First-principles data

When single Ta atom on freestanding pristine monolayer InSe is calculated with HSE06+rVV10 on r2SCAN+rVV10 geometries (remark: not checked against measurements; the atom pulls one of the sheet's from its place), the trans-sheet penetration energy barrier measured from the as-landed position is 0.92 eV. When off-center substitutional F at the Nb site in tetragonal Al3Nb (I4/mmm, no. 139) (D0₂₂ phase) is calculated with LAK + defect scattering theory (remark: not checked against measurements; only the initial slope, as a whole at.% may add far less; may not be converged with the cell's size), the orientationally averaged specific residual resistivity (dilute limit) is 126 μΩ cm per at.%. When a sodium substitutional on indium (Na_{In}) in zinc blende InP (F-43m, no. 216) (atoms exchanged with reservoirs of the pure elements) is calculated with HSE (remark: not checked against measurements), the formation energy for E_F in the middle of the band gap is 2.32 eV, the favored charge state for the Fermi level at the gap center is -2 e, the defect formation energy ΔH_D,q (q = -1, E_F = E_V) is 3.20 eV and the defect formation energy ΔH_D,q (q = -2, E_F = E_V) is 3.74 eV. When the reaction PhSH → S* + C6H5* + H* (in which further bonds part too; PhSH = benzenethiol) on clean (110) surface of tungsten (simulation cell cross-section 1.13 nm²) is calculated with r2SCAN+rVV10 (remark: this method missed its lab check on barriers; a lower path may exist), the activation energy E_a referenced to the adsorbed state is 0.48 eV and the saddle-point energy relative to the isolated reactants is -3.42 eV. When the gas-phase oxidative addition Ru(PhEt) + NH3 → RuH(PhEt)(NH2) (PhEt: ethylbenzene) is calculated with transition-state theory with Eckart tunneling on ωB97M-V//ωB97X-D3(BJ) (ωB97X-V for some structures) (remark: this method missed its lab check on rates; needs a change of spin, so may be far slower; may be far slower at low pressure), the log10 of the fraction of collisions that react via the triplet pathway at 100 °C in the high-pressure limit is -6.4, the log10 of the fraction of collisions that react via the triplet pathway at 200 °C in the high-pressure limit is -5.9, the log10 of the fraction of collisions that react via the triplet pathway at 300 °C in the high-pressure limit is -5.6 and the log10 of the fraction of collisions that react via the triplet pathway at 400 °C in the high-pressure limit is -5.3. When an F atom (in F5W; bonded to W; one of 3 alike) of reacted WF6 (split into F5W (on Al) and F (on Al)) on pristine aluminum (111) substrate (adsorbed at an areal density of 0.91/nm²) is calculated with PBEsol ΔSCF on r2SCAN+rVV10 geometries (remark: its lab check passed, but had no case like this; other products may be lower), the E_B(F 1s) (E_F = 0, calibrated to one experimental line) is 684.38 eV. We ran harmonic transition-state theory on r2SCAN+rVV10//rev-vdW-DF2 on MoF3(ads) → MoF2(ads) + F(ads) on hexagonal MoSi2(10-11) (Si termination) (remark: the same calculation in rev-vdW-DF2 missed its lab check on barriers; the surface itself rearranges; a bond is so stretched that an adsorbate may be little more than its pieces; the saddle has no imaginary mode on a rigid slab; the barrier may be too low, as DFT didn't follow the whole path; the barrier may be far too high, as the path may not begin at the reactant's lowest pose; the path may not begin at the reactant's pose) and found that its lg(k_fwd/s⁻¹) at 200 °C is 2.9, its lg(k_fwd/s⁻¹) at 300 °C is 4.6 and its lg(k_fwd/s⁻¹) at 400 °C is 5.8. When an hcp Ru(0001) – FeB-type TiSi(010) heterointerface (sequence from the lowest layer up, 15:3 near-coincidence of surface cells, strains within 1.6%, 8° rotation between one crystal's close-packed rows and the next's) is calculated with LAK + Landauer transport (remark: the same calculation in r2SCAN missed its lab check on sharp joins of pure metals; an idealized interface), the Sharvin-corrected specific resistance is 4.27 fΩ m², the average reflection probability R for electrons incident from the lower Ru side is 90.9 %, the mean backscattering probability for electrons from the upper TiSi is 39.5 % and the areal Landauer conductance is 0.1526 ×10¹⁵ S/m². When an As dangling bond with one As, one Ga and one In back-bond near the Al2O3/As-terminated In0.5Ga0.5As(001) interface (1.3 Å into the In0.5Ga0.5As from interface 1, the upper As-terminated (001) face of In0.5Ga0.5As against Al2O3, total charge 0, reaction: As• + H2O → As-OH + H) is calculated with RPBE (remark: one path at one site in one model; the released atom ends up bonded, not free; an end point may not be fully relaxed; more than one step, with one saddle converged; the path dips below its start; not checked against measurements), the E_TS − E_IS is 1.35 eV. When layered hexagonal (held flat) Zn0.67Mg0.33O with uncompensated vacancies on 2.08% of the O sites (stress-free, one quasi-random Zn32Mg16O47 cell) is calculated with GGA-PBEsol (remark: not checked against measurements), the cell length a is 3.436 Å and the lattice constant c is 4.361 Å. We ran GGA-PBEsol on polar orthorhombic (Pca21) Hf0.75Zr0.25O2 with uncompensated vacancies on 4.69% of the O sites (stress-free, one quasi-random Hf24Zr8O61 cell, uniform polarization reversal with oxygen crossing the cation planes, through Pbcm) (remark: the same calculation in r2SCAN+rVV10 missed its lab check; real films switch at far lower fields) and found that its intrinsic E_c from the steepest slope of the path (forward) is 15.3 MV/cm and its homogeneous-switching coercive field from the path's steepest slope, backward is 14.1 MV/cm. When HfCp(NMe2)3 adsorbed on bare Pt(111) (coverage 0.94 per nm², intact) is calculated with vdW-DF2, the min. d(N–Pt), adsorbate N to surface Pt is 2.22 Å. We ran r2SCAN+rVV10//rev-vdW-DF2 on Al(iPr-amd)(CH3)2 adsorbed on Al-terminated θ-CuAl2(001) (iPr-amd: N,N'-diisopropylacetamidinate) (remark: the same calculation in rev-vdW-DF2 missed its lab check) and found that its adsorption energy E_ads (negative = bound) is -1.13 eV and its formation energy ΔE_f with respect to solid aluminum and gaseous CH4, NH3 and H2 is 6.52 eV. When interstitial C at the (110) twin boundary in MnP-type NiSi (1.47 solute atoms per nm²) is calculated with GGA-PBEsol (remark: not checked against measurements), the segregation energy from the same sort of site in bulk NiSi (negative if bound) at the most stable site is -0.73 eV. We ran transition-state theory on rev-vdW-DF2//r2SCAN+rVV10 on the reaction Ru(chd)(CO)3 → C9H7O3Ru* + H* (by C-H scission; Ru(chd)(CO)3 = tricarbonyl(1,3-cyclohexadiene)ruthenium) at a full inhibitor layer of butanethiol (bound by BuSH → C4H9S* + ½ H2; 5.7 per nm²), less one molecule per cell, on clean (0001) surface of ruthenium (10 Pa gas pressure, 1.57 nm² cell) (remark: not checked against measurements; an unconfirmed saddle; with estimated vibrations) and found that its Arrhenius activation energy at 250 °C, relative to the adsorbed state is 1.31 eV, its log10 of the forward rate constant from the adsorbed state (s⁻¹) at 250 °C is -2.4 and its log10 of the reactive sticking probability at 250 °C is -17.7. When the Ru/o-Hf0.5Zr0.5O2/Ru stack in short circuit ((111)-oriented Pca2_1 film, (0001)-oriented metal) (6 cation planes thick, ordered alloy, hcp Ru strained to fit the film, abrupt single-domain model, polarization counted from cubic fluorite, polarized from bottom to top, with one O vacancy just under cation plane 2 from the bottom (by its place in the cubic fluorite), on a site that is fourfold in the bulk, one per 45 Å², neutral cell, planes counted from the interface that the polarization points away from) is calculated with r2SCAN+rVV10 (remark: not checked against measurements), the local density of states at the Fermi energy in cation plane 1 is 0.086 per eV per cation, the local density of states at the Fermi energy in cation plane 2 is 0.0095 per eV per cation, the local density of states at the Fermi energy in cation plane 3 is 0.00048 per eV per cation, the local density of states at the Fermi energy in cation plane 4 is 0.00041 per eV per cation, the local density of states at the Fermi energy in cation plane 5 is 0.0073 per eV per cation and the local density of states at the Fermi energy in cation plane 6 is 0.13 per eV per cation. We ran DFT-LDA on Lu-Ta co-doped m-HfO2 (P21/c), 3.12 cat% Lu and 3.12 cat% Ta (0 GPa, Hf30LuTaO64 quasirandom supercell, single configuration) (remark: not checked against measurements) and found that its min(a_pc, b_pc, c_pc) is 5.050 Å, its middle pseudocubic lattice parameter is 5.143 Å and its largest pseudocubic lattice parameter is 5.214 Å. We ran ωB97M-V//PBE0-D3(BJ) on the gas-phase reaction SnH3Me → SnH2 + CH4 (remark: not checked against measurements) and found that its enthalpy of reaction at 298 K is 54.6 kJ mol⁻¹, its reaction free energy at 298 K and 1 bar is 15 kJ mol⁻¹, its reaction free energy at 500 K and 1 bar is -11 kJ mol⁻¹ and its reaction free energy at 700 K and 1 bar is -36 kJ mol⁻¹. When an O atom (bonded to C, and to 2 Mo of the surface; one of 2 alike) of intact adsorbed CO2 on bare Mo(110) (coverage 0.89 per nm²) is calculated with RPBE ΔSCF on r2SCAN+rVV10 geometries (remark: not checked against measurements; at best metastable, as a reacted form is lower), the ΔE_B(O 1s) relative to C-bonded O in CO2 gas with the surface's pre-adsorption work function added is -5.76 eV. When acidic Si–O hydrolysis (cluster: Si(OH)3-OSiF3, model for: SiO2, etchant: aq. H3O⁺) (explicit solvation by 3 further H2O, 1 mol dm⁻³ etchant, by an associative mechanism) is calculated with ωB97M-V/SMD//B3LYP-D4 (remark: this method missed its lab check; probably too high, as the hydronium must stay beside the bond), the Gibbs free energy barrier at 25 °C (largest rise from the reactants or any preceding minimum) is 80.1 kJ mol⁻¹, the log10 of the pseudo-first-order Eyring rate constant per bond in s⁻¹ at 25 °C and 1 mol/L etchant is -1.2 and the log k_2 (Eyring, per bond, k_2 in M⁻¹ s⁻¹, 25 °C, infinite dilution) is -1.2. When the type-B close-packed step edge with a triangular microfacet on the N-terminated (111) face of cubic TiN (Fm-3m, no. 225) (unreconstructed single-layer step, vicinal (332) surface, terrace width 13.8 Å, second most stable edge termination in PBEsol at mid-range chemical potentials, lowest-coordinated atom N (CN 2), 0.33 excess N atoms per period relative to bulk and terraces) is calculated with GGA-PBEsol (remark: such dipoles came out smaller than the few measured ones), the step dipole moment per repeat unit (positive when it reduces the work function) is -0.115 D. We ran HSE06 (relaxed in HSE06) on the N2 interstitial in amorphous InGaZnO4 with a low mass density of 5.24 g cm⁻³ (at a site next to a void, relaxing in charge state 0 to molecular N2 with one N not bonded to any metal and the other bonded to Zn at 2.41 Å, Fermi level at the CBM, relative to N2 gas) (remark: a learned potential made the glass; not checked against measurements; without dispersion; one site in one model) and found that its defect formation energy, q = 0 is 0.05 eV. We ran RPA@PBEsol//r2SCAN+rVV10 on acetic acid adsorbed on Si0.5Ge0.5(100)-(2×1), with one H on each dimer atom (intact molecule, surface coverage 0.82 nm^-2) (remark: not checked against measurements; one random arrangement of the alloy; at best metastable, as a reacted form is lower in r2SCAN+rVV10) and found that its adsorption energy (negative if bound) is -0.29 eV. When an ordered alloy formed by replacing 1 out of every 8 Al atoms with Sc in AlN (P6_3mc, no. 186) (wurtzite-type, uncharged Al7ScN8 cell in space group P3m1, under pure shear stress along [-12-10] on (10-10), remaining stresses relaxed) is calculated with GGA-PBEsol, the shear component of the Cauchy stress at an imposed shear strain of 1.4% is 1.38 GPa, the shear component of the Cauchy stress at an imposed shear strain of 3.5% is 3.39 GPa, the shear component of the Cauchy stress at an imposed shear strain of 7% is 6.45 GPa, the shear component of the Cauchy stress at an imposed shear strain of 10.5% is 8.94 GPa, the shear component of the Cauchy stress at an imposed shear strain of 14% is 10.7 GPa and the shear component of the Cauchy stress at an imposed shear strain of 17.5% is 11.6 GPa. When a boron substitutional on silicon (B_{Si}) in orthorhombic Si2N2O (Cmc2_1, no. 36) (charge +1, spin 1, about C1 symmetry, nucleus: Si with 1 O at 1.60 Å and 3 N at 1.70 to 1.82 Å, 1.82 Å from the atom with the most spin) is calculated with DD-PBE0 on HSE06 geometries (remark: the isotropic part lacks core polarization), the isotropic hyperfine constant a(²⁹Si) is 14.0 MHz and the ²⁹Si dipolar hyperfine coupling T (A∥ = a_iso + 2T) is 0.21 MHz. We ran r2SCAN-D4//ωB97X-D3(BJ) on the gas-phase reaction between RhH(CO)4 and CH3 yielding Rh(CO)4 and CH4 by abstraction (remark: the same calculation in ωB97M-V missed its lab check on activation energies) and found that its H(TS) − H(separated reactants) at 298 K on the doublet (S = 1/2) surface is -6.8 kJ mol⁻¹. We ran ωB97M-V//ωB97X-D3(BJ) on the gas-phase ligand exchange RuF5 + AlH3 → RuHF4 + AlH2F (remark: not checked against measurements) and found that its ΔH_rxn at 298 K is -281.6 kJ mol⁻¹, its Δ_rG(100 °C, 1 bar) is -287.4 kJ mol⁻¹, its Δ_rG(200 °C, 1 bar) is -288.9 kJ mol⁻¹, its Δ_rG(300 °C, 1 bar) is -290.2 kJ mol⁻¹ and its Δ_rG(400 °C, 1 bar) is -291.5 kJ mol⁻¹. When a germanium substitutional on silicon complexed with a carbon substitutional on oxygen (Ge_{Si}–C_{O}) in α-quartz SiO2 (P3_221, no. 154) (charge 0, spin 1, about C1 symmetry, nucleus: Si with 3 O at 1.60 to 1.62 Å and 1 C at 1.79 Å, 1.79 Å from the atom with the most spin) is calculated with r2SCAN on HSE06 geometries (remark: the isotropic part lacks core polarization), the isotropic hyperfine constant a(²⁹Si) is 28.7 MHz and the ²⁹Si dipolar hyperfine coupling T (A∥ = a_iso + 2T) is -1.70 MHz. When an In atom (neighbours O at 2.08, 2.14, 2.23, 2.26, 2.27 and 2.36 Å; nearest metal Zn at 2.99 Å; 5.22 Å from the defect) at an O vacancy holding one H (charge 0; as H on metal; the missing O was bonded to 1 Ga and 2 Zn; nearest metals Ga at 1.8 Å, Zn at 2.1 Å, Zn at 2.7 Å, Zn at 2.8 Å and Zn at 3.7 Å) in amorphous In-Ga-Zn oxide (In:Ga:Zn = 1:1:2) is calculated with r²SCAN (remark: a learned potential made the glass; it may ionize in a larger cell; this form is never the stable one in HSE06), the local s spin magnetization inside the PAW sphere is 0.004 electrons, the p contribution to the atom's net spin in its projector augmented-wave (PAW) sphere is 0.001 electrons and the d-projected spin population within the atomic PAW sphere is 0.001 electrons. We ran RPBE on rescaled r2SCAN geometries on an additional O atom in a-Ti35Al15N50 (averaged over supercells, no ZPE correction) (remark: not checked against measurements; the glass itself settled at a saddle, which makes this unsure; a most stable site has a host atom moved to another place, and a lower one may have been missed; leaves out a cell with no converged saddle; for H in metallic glasses such barriers are mostly above the measured ones; a learned potential made the glass) and found that its activation barrier for diffusion is 2.90 eV. When the transition state for gas-phase ligand exchange between SiH2Cl2 and Zn(C2H5)2 to give SiHCl2CH2CH3 and ZnH(C2H5) (singlet pathway) is calculated with ωB97X-D3(BJ), the breaking Si–H bond length is 1.61 Å, the Si–H Mayer BO (bond being broken) is 0.52, the breaking Zn–C bond length is 2.19 Å, the Zn–C Mayer BO (bond being broken) is 0.36, the incipient Si–C bond distance is 2.12 Å and the Mayer bond order of the forming Si-C bond is 0.70. We ran r2SCAN-D4//ωB97X-D3(BJ) on the vapor-phase elimination of atomic Br from CoCl2Br to give CoCl2 (remark: not checked against measurements) and found that its 0 K bond dissociation energy is 2.03 eV.